Si(110), with one H on each top Si atom, reaction GeCl4 → GeCl3* + Cl* (opening one of the surface's Si-Si bonds), 1.25 nm² cell, gas at 10 Pa by transition-state theory on r²SCAN+rVV10 (remark: this method missed its lab check on sticking probabilities; a lower path may exist; a structure isn't fully relaxed; with estimated vibrations) -> log10 of the forward prefactor in s⁻¹ at 250 °C, with the adsorbed state as the initial state 12.1, base-10 logarithm of the unimolecular rate constant from the adsorbed state in s⁻¹ at 250 °C -17.0
TiN(100) (clean surface), reaction MoCl5 → MoCl4* + Cl* at a full inhibitor layer of CF3C2H4SH (bound by CF3C2H4SH → C3H4SF3* + ½ H2; 5.6 per nm²), in-plane cell area 1.78 nm², pressure of the gas 10 Pa by transition-state theory on r²SCAN+rVV10 (remark: not checked against measurements; from a constrained structure, not a true saddle; the top may be a constrained point on the way into the layer; with estimated vibrations) -> log10 of the forward prefactor in s⁻¹ at 400 °C, with the adsorbed state as the initial state 11.2, base-10 logarithm of the unimolecular rate constant from the adsorbed state in s⁻¹ at 400 °C -23.4
pristine Cu(111), reaction HfCp(NMe2)3 → C11H22HfN3* + H* (by C-H scission; HfCp(NMe2)3 = (cyclopentadienyl)tris(dimethylamido)hafnium) at a full inhibitor layer of octylphosphonic acid (bound by OctPO3H2 → PC8H18O3* + ½ H2; 5.4 per nm²), less one molecule per cell,, in-plane cell area 1.48 nm², pressure of the gas 10 Pa by transition-state theory on r²SCAN+rVV10 (remark: not checked against measurements; a surface atom is drawn up, over an unknown barrier; from a constrained structure, not a true saddle; its electronic state is in doubt; the reference layer relaxed to a lower form; with estimated vibrations) -> log10 of the forward prefactor in s⁻¹ at 250 °C, with the adsorbed state as the initial state 12.7, base-10 logarithm of the unimolecular rate constant from the adsorbed state in s⁻¹ at 250 °C -35.5
amorphous HfO2 with 6.7 OH/nm², reaction [C6H4FN]H* + Hf(NMe2)4 → [C6H4FN]Hf(NMe2)3* + HNMe2 (Hf(NMe2)4 = tetrakis(dimethylamido)hafnium) at a full inhibitor layer of FC6H4NH2 (bound by FC6H4NH2 + OH* → C6H5NF* + H2O; 3.3 per nm²), in-plane cell area 1.19 nm², pressure of the gas 10 Pa by transition-state theory on r²SCAN+rVV10 (remark: not checked against measurements; an unconfirmed saddle; one patch of a glass that a learned potential made; other bonds change too; with estimated vibrations) -> log10 of the forward prefactor in s⁻¹ at 250 °C, with the adsorbed state as the initial state 11.0, base-10 logarithm of the unimolecular rate constant from the adsorbed state in s⁻¹ at 250 °C 1.2
bare W(110), reaction Mo(cht)(CO)3 → Mo(cht)(CO)2* + CO* (Mo(cht)(CO)3 = tricarbonyl(cycloheptatriene)molybdenum) at a full inhibitor layer of aniline (bound by aniline → C6H6N* + ½ H2; 2.7 per nm²), 1.48 nm² cell, gas at 10 Pa by transition-state theory on r²SCAN+rVV10 (remark: not checked against measurements; from a constrained structure, not a true saddle; with estimated vibrations) -> log10 of the forward prefactor in s⁻¹ at 250 °C, with the adsorbed state as the initial state 9.7, base-10 logarithm of the unimolecular rate constant from the adsorbed state in s⁻¹ at 250 °C 12.4, log k_b (base 10, backward reaction, s⁻¹) at 250 °C 4.7, log10 of the forward turnover frequency in s⁻¹ at 250 °C, neglecting the reverse reaction 4.1
amorphous WO3 (OH coverage 4.1 nm⁻²) as native tungsten oxide, functionalized via O-H* + MoO2Br2 → O-MoO2Br* + HBr, reaction MoO2Br* + H2 → MoHOBr(OH)*, in-plane cell area 1.46 nm², pressure of the gas 10 Pa by transition-state theory on r²SCAN+rVV10 (remark: not checked against measurements; one patch of a glass that a learned potential made; with estimated vibrations) -> log10 of the forward prefactor in s⁻¹ at 250 °C, with the adsorbed state as the initial state 10.1, base-10 logarithm of the unimolecular rate constant from the adsorbed state in s⁻¹ at 250 °C -3.2
disordered RuO2/Ru(0001) with 3.8 OH nm⁻², a stand-in for ruthenium's native oxide, reaction Ru(tmm)(CO)3 → Ru(tmm)(CO)2* + CO (Ru(tmm)(CO)3 = tricarbonyl(trimethylenemethane)ruthenium) at a full inhibitor layer of acetic acid (bound by AcOH + OH* → C2H3O2* + H2O; 3.8 per nm²), in-plane cell area 1.57 nm², pressure of the gas 10 Pa by transition-state theory on r²SCAN+rVV10 (remark: not checked against measurements; from a constrained structure, not a true saddle; one patch of a glass that a learned potential made; the true top may be higher; with estimated vibrations) -> log10 of the forward prefactor in s⁻¹ at 250 °C, with the adsorbed state as the initial state 12.8
pristine Mo(110), reaction [C5H4N]* + MoF6 → F* + [C5H4N]MoF5* at a full inhibitor layer of pyridine (bound by pyridine → C5H4N* + ½ H2; 4.6 per nm²), in-plane cell area 1.54 nm², pressure of the gas 10 Pa by transition-state theory on r²SCAN+rVV10 (remark: not checked against measurements; each molecule is taken to wait as the bound ion; from a constrained structure, not a true saddle; the adsorbed precursor is ionized, so this holds only at about one per cell; with estimated vibrations) -> log10 of the forward prefactor in s⁻¹ at 400 °C, with the adsorbed state as the initial state 12.3, base-10 logarithm of the unimolecular rate constant from the adsorbed state in s⁻¹ at 400 °C 1.0
methylated amorphous SiO2 (a model of SiOCH), with 2.8 Si-CH3 and 1.4 OH per nm², reaction O-[C3H9Si]* + AlH3(NMe3) → O-AlH2(NMe3)* + [C3H9Si]H (AlH3(NMe3) = trihydrido(trimethylamine)aluminium) at a full inhibitor layer of (dimethylamino)trimethylsilane (bound by SiMe3(NMe2) + H* → SiC3H9* + C2H7N; 0.7 per nm²), 1.45 nm² cell, gas at 10 Pa by transition-state theory on r²SCAN+rVV10 (remark: not checked against measurements; an unconfirmed saddle; one patch of a glass that a learned potential made; the slab may have a lower form; with estimated vibrations) -> log10 of the forward prefactor in s⁻¹ at 250 °C, with the adsorbed state as the initial state 10.2, base-10 logarithm of the unimolecular rate constant from the adsorbed state in s⁻¹ at 250 °C 2.2
amorphous Si3N4 with surface densities of 4.3 NH2 and 4.3 NH per nm², reaction [C7H5O2]* + Hf(NMe2)4 → NMe2* + [C7H5O2]Hf(NMe2)3 (Hf(NMe2)4 = tetrakis(dimethylamido)hafnium) at a full inhibitor layer of benzoic acid (bound by PhCOOH + NH2* → C7H5O2* + NH3; 4.3 per nm²), in-plane cell area 1.16 nm², pressure of the gas 10 Pa by transition-state theory on r²SCAN+rVV10 (remark: not checked against measurements; from a constrained structure, not a true saddle; its edge-sharing tetrahedra may be unusually reactive; one patch of a glass that a learned potential made; the slab has a lower form; with estimated vibrations) -> log10 of the forward prefactor in s⁻¹ at 250 °C, with the adsorbed state as the initial state 8.6, base-10 logarithm of the unimolecular rate constant from the adsorbed state in s⁻¹ at 250 °C -84.0
Ge(100)-(2×1):H with one H per dimer atom, reaction Ru(tmm)(CO)3 → Ru(tmm)(CO)2* + CO (Ru(tmm)(CO)3 = tricarbonyl(trimethylenemethane)ruthenium), in-plane cell area 1.28 nm², pressure of the gas 10 Pa by transition-state theory on r²SCAN+rVV10 (remark: this method missed its lab check on sticking probabilities; with estimated vibrations) -> log10 of the forward prefactor in s⁻¹ at 250 °C, with the adsorbed state as the initial state 13.8, base-10 logarithm of the unimolecular rate constant from the adsorbed state in s⁻¹ at 250 °C -1.8
bare Ir(111), reaction [C5H14NSi]* + Hf(NMe2)4 → NMe2* + [C5H14NSi]Hf(NMe2)3* (Hf(NMe2)4 = tetrakis(dimethylamido)hafnium) at a full inhibitor layer of (dimethylamino)trimethylsilane (bound by SiMe3(NMe2) → SiC5H14N* + ½ H2; 1.9 per nm²), 1.59 nm² cell, gas at 10 Pa by transition-state theory on r²SCAN+rVV10 (remark: not checked against measurements; with estimated vibrations) -> log10 of the forward prefactor in s⁻¹ at 250 °C, with the adsorbed state as the initial state 7.7, base-10 logarithm of the unimolecular rate constant from the adsorbed state in s⁻¹ at 250 °C -11.4
pristine Rh(111), reaction Hf(NMe2)4 → Hf(NMe2)3* + NMe2* (Hf(NMe2)4 = tetrakis(dimethylamido)hafnium) at a full inhibitor layer of (dimethylamino)trimethylsilane (bound by SiMe3(NMe2) → SiC5H14N* + ½ H2; 2.0 per nm²), in-plane cell area 0.99 nm², pressure of the gas 10 Pa by transition-state theory on r²SCAN+rVV10 (remark: not checked against measurements; a surface atom is drawn up, over an unknown barrier; from a constrained structure, not a true saddle; r2SCAN+rVV10's magnetism here may be an artefact; with estimated vibrations) -> log10 of the forward prefactor in s⁻¹ at 250 °C, with the adsorbed state as the initial state 8.5, base-10 logarithm of the unimolecular rate constant from the adsorbed state in s⁻¹ at 250 °C -27.8
hydroxylated monoclinic ZrO2(-111), with 4.5 bridging OH per nm², reaction MoCl5 → MoCl4* + Cl* at a full inhibitor layer of acetylacetone (enol) (bound by Hacac + OH* → C5H7O2* + H2O; 3.0 per nm²), 1.33 nm² cell, gas at 10 Pa by transition-state theory on r²SCAN+rVV10 (remark: not checked against measurements; from a constrained structure, not a true saddle; the adsorbed precursor is ionized, so this holds only at about one per cell; the inhibitors move aside, over an unknown barrier; the top may be a constrained point on the way into the layer; with estimated vibrations) -> log10 of the forward prefactor in s⁻¹ at 400 °C, with the adsorbed state as the initial state 12.0, base-10 logarithm of the unimolecular rate constant from the adsorbed state in s⁻¹ at 400 °C -0.6
pristine Ru(0001), reaction Ru(tmm)(CO)3 → Ru(tmm)(CO)3* (between the inhibitors; Ru(tmm)(CO)3 = tricarbonyl(trimethylenemethane)ruthenium) at a full inhibitor layer of butyl(dimethylamino)dimethylsilane (bound by SiMe2(nBu)(NMe2) → SiC8H20N* + ½ H2; 1.9 per nm²), in-plane cell area 1.57 nm², pressure of the gas 10 Pa by transition-state theory on r²SCAN+rVV10 (remark: not checked against measurements; from a constrained structure, not a true saddle; the inhibitors move aside, over an unknown barrier; the top may be a constrained point on the way into the layer; with estimated vibrations) -> log10 of the forward prefactor in s⁻¹ at 250 °C, with the adsorbed state as the initial state 12.1, base-10 logarithm of the unimolecular rate constant from the adsorbed state in s⁻¹ at 250 °C 9.4
hydroxylated (0001) surface of wurtzite ZnO with 5.6 bridging OH groups per nm², reaction [C6H6N]* + HfCl4 → Cl* + [C6H6N]HfCl3 at a full inhibitor layer of aniline (bound by aniline + OH* → C6H6N* + H2O; 4.9 per nm²), in-plane cell area 1.44 nm², pressure of the gas 10 Pa by transition-state theory on r²SCAN+rVV10 (remark: not checked against measurements; from a constrained structure, not a true saddle; the polar slab has an unscreened field; with estimated vibrations) -> log10 of the forward prefactor in s⁻¹ at 250 °C, with the adsorbed state as the initial state 11.6
bare NiSi(010), in the setting Pnma, whose b is the shortest axis, reaction Hf(NEtMe)4 → Hf(NEtMe)3* + NEtMe* (with further changes of bonds; Hf(NEtMe)4 = tetrakis(ethylmethylamido)hafnium), 2.26 nm² cell, gas at 10 Pa by transition-state theory on r²SCAN+rVV10 (remark: this method missed its lab check on sticking probabilities; other bonds change too; the saddle may be that of another motion; the slab has a lower form; with estimated vibrations) -> log10 of the forward prefactor in s⁻¹ at 250 °C, with the adsorbed state as the initial state 13.2, base-10 logarithm of the unimolecular rate constant from the adsorbed state in s⁻¹ at 250 °C 2.1
clean distorted cubic-phase TaN(100), reaction [C2H5O]* + Hf(NMe2)4 → NMe2* + [C2H5O]Hf(NMe2)3 (Hf(NMe2)4 = tetrakis(dimethylamido)hafnium) at a full inhibitor layer of ethanol (bound by EtOH → C2H5O* + ½ H2; 7.8 per nm²), less one molecule per cell,, in-plane cell area 1.54 nm², pressure of the gas 10 Pa by transition-state theory on r²SCAN+rVV10 (remark: not checked against measurements; a structure isn't fully relaxed; from a constrained structure, not a true saddle; its electronic state is in doubt; the ideal slab's distortion is peculiar to this cell; with estimated vibrations) -> log10 of the forward prefactor in s⁻¹ at 250 °C, with the adsorbed state as the initial state 6.6, base-10 logarithm of the unimolecular rate constant from the adsorbed state in s⁻¹ at 250 °C -38.8
pristine Co(0001), reaction [C4H9O3P]H* + Ru(EtCp)2 → [C4H9O3P]Ru(EtCp)* + EtCpH (Ru(EtCp)2 = bis(ethylcyclopentadienyl)ruthenium) at a full inhibitor layer of butylphosphonic acid (bound by BuPO3H2 → PC4H10O3* + ½ H2; 5.4 per nm²), in-plane cell area 1.47 nm², pressure of the gas 10 Pa by transition-state theory on r²SCAN+rVV10 (remark: not checked against measurements; from a constrained structure, not a true saddle; with estimated vibrations) -> log10 of the forward prefactor in s⁻¹ at 250 °C, with the adsorbed state as the initial state 13.1, base-10 logarithm of the unimolecular rate constant from the adsorbed state in s⁻¹ at 250 °C -58.4
amorphous Al2O3 with 7.2 OH per nm², reaction SiMe2(NMe2)2 → SiMe2(NMe2)* + NMe2* (with one of the surface's OH pulled off it and onto the Si in the product's settled form, so that the unit has no bond to the surface; SiMe2(NMe2)2 = bis(dimethylamino)dimethylsilane), 1.11 nm² cell, gas at 10 Pa by transition-state theory on r²SCAN+rVV10 (remark: this method missed its lab check on sticking probabilities; one patch of a glass that a learned potential made; other bonds change too; the saddle covers only part of the step; the slab has a lower form; with estimated vibrations) -> log10 of the forward prefactor in s⁻¹ at 250 °C, with the adsorbed state as the initial state 11.7, base-10 logarithm of the unimolecular rate constant from the adsorbed state in s⁻¹ at 250 °C -4.0
bare Pt(111), reaction [C2H3O2]* + Hf(NMe2)4 → NMe2* + [C2H3O2]Hf(NMe2)3* (Hf(NMe2)4 = tetrakis(dimethylamido)hafnium) at a full inhibitor layer of acetic acid (bound by AcOH → C2H3O2* + ½ H2; 7.2 per nm²), 1.67 nm² cell, gas at 10 Pa by transition-state theory on r²SCAN+rVV10 (remark: not checked against measurements; a structure isn't fully relaxed; from a constrained structure, not a true saddle; with estimated vibrations) -> log10 of the forward prefactor in s⁻¹ at 250 °C, with the adsorbed state as the initial state 9.2, base-10 logarithm of the unimolecular rate constant from the adsorbed state in s⁻¹ at 250 °C -21.0
Si0.5Ge0.5(100)-(2×1), with one H on each dimer atom, reaction MoO2Cl2 → MoO2Cl2* (in which the surface's Ge-Si bond parts), 1.22 nm² cell, gas at 10 Pa by transition-state theory on r²SCAN+rVV10 (remark: this method missed its lab check on sticking probabilities; a spin crossing wasn't calculated; one random arrangement of the alloy; with estimated vibrations) -> log10 of the forward prefactor in s⁻¹ at 250 °C, with the adsorbed state as the initial state 12.3, base-10 logarithm of the unimolecular rate constant from the adsorbed state in s⁻¹ at 250 °C 3.4
model of the native oxide film on cobalt, wurtzite CoO(0001) with bridging OH at a surface density of 5.7 nm⁻², reaction O-H* + Ru(EtCp)2 → O-Ru(EtCp)* + EtCpH (Ru(EtCp)2 = bis(ethylcyclopentadienyl)ruthenium) at a full inhibitor layer of butylphosphonic acid (bound by BuPO3H2 → PC4H10O3* + H*; 2.8 per nm²), in-plane cell area 1.40 nm², pressure of the gas 10 Pa by transition-state theory on r²SCAN+rVV10 (remark: not checked against measurements; an unconfirmed saddle; with estimated vibrations) -> log10 of the forward prefactor in s⁻¹ at 250 °C, with the adsorbed state as the initial state 13.3, base-10 logarithm of the unimolecular rate constant from the adsorbed state in s⁻¹ at 250 °C -26.8
clean C54-TiSi2(001) surface, reaction Hf(MeCp)2Me(OMe) → Hf(MeCp)2(OMe)* + Me* (Hf(MeCp)2Me(OMe) = methoxo(methyl)bis(methylcyclopentadienyl)hafnium), in-plane cell area 1.57 nm², pressure of the gas 10 Pa by transition-state theory on r²SCAN+rVV10 (remark: this method missed its lab check on sticking probabilities; a lower, reacted state exists; the saddle may be that of another motion; the slab has a lower form; with estimated vibrations) -> log10 of the forward prefactor in s⁻¹ at 250 °C, with the adsorbed state as the initial state 12.7, base-10 logarithm of the unimolecular rate constant from the adsorbed state in s⁻¹ at 250 °C 9.7
amorphous MoO3 with 4.1 OH per nm² (a model of molybdenum's native oxide), reaction Ru(tmm)(CO)3 → Ru(tmm)(CO)2* + CO (Ru(tmm)(CO)3 = tricarbonyl(trimethylenemethane)ruthenium) at a full inhibitor layer of (dimethylamino)trimethylsilane (bound by SiMe3(NMe2) + H* → SiC3H9* + C2H7N; 2.7 per nm²), 1.46 nm² cell, gas at 10 Pa by transition-state theory on r²SCAN+rVV10 (remark: not checked against measurements; one patch of a glass that a learned potential made; with estimated vibrations) -> log10 of the forward prefactor in s⁻¹ at 250 °C, with the adsorbed state as the initial state 14.0, base-10 logarithm of the unimolecular rate constant from the adsorbed state in s⁻¹ at 250 °C -5.4, log k_b (base 10, backward reaction, s⁻¹) at 250 °C 9.9, base-10 logarithm of the reactive sticking coefficient, 250 °C -19.1
bare TiC(100), reaction HfCp(NMe2)3 → Hf(NMe2)3* + C5H5* (HfCp(NMe2)3 = (cyclopentadienyl)tris(dimethylamido)hafnium), 1.21 nm² cell, gas at 10 Pa by transition-state theory on r²SCAN+rVV10 (remark: this method missed its lab check on sticking probabilities; a higher saddle may lie on the way; a structure isn't fully relaxed; the saddle covers only part of the step; with estimated vibrations) -> log10 of the forward prefactor in s⁻¹ at 250 °C, with the adsorbed state as the initial state 12.8, base-10 logarithm of the unimolecular rate constant from the adsorbed state in s⁻¹ at 250 °C 1.4
amorphous Si2N2O with 1.7 NH2, 3.4 OH and 3.4 NH per nm², reaction N-H* + Hf(NMe2)4 → N-Hf(NMe2)3* + HNMe2 (Hf(NMe2)4 = tetrakis(dimethylamido)hafnium) at a full inhibitor layer of (dimethylamino)trimethylsilane (bound by SiMe3(NMe2) + H* → SiC3H9* + C2H7N; 2.5 per nm²), less one molecule per cell,, 1.18 nm² cell, gas at 10 Pa by transition-state theory on r²SCAN+rVV10 (remark: not checked against measurements; its edge-sharing tetrahedra may be unusually reactive; one patch of a glass that a learned potential made; the slab has a lower form; with estimated vibrations) -> log10 of the forward prefactor in s⁻¹ at 250 °C, with the adsorbed state as the initial state 6.0, base-10 logarithm of the unimolecular rate constant from the adsorbed state in s⁻¹ at 250 °C -7.1
Cu2O(100) with 5.6 bridging OH per nm² (a model of copper's native oxide), carrying the product of Ru(C6H6)(chd) → C12H13Ru* + H* (by C-H scission, and then H2O leaves to the gas, taking the surface's OH with it), reaction Ru(chd)(C6H5)* + H2 → RuH(C6H5)(chd·H)*, in-plane cell area 1.43 nm², pressure of the gas 10 Pa by transition-state theory on r²SCAN+rVV10 (remark: not checked against measurements; a barrierless path may exist; a lower path may exist; the precursor's own reaction is doubtful; with estimated vibrations) -> log10 of the forward prefactor in s⁻¹ at 250 °C, with the adsorbed state as the initial state 12.2, base-10 logarithm of the unimolecular rate constant from the adsorbed state in s⁻¹ at 250 °C -3.9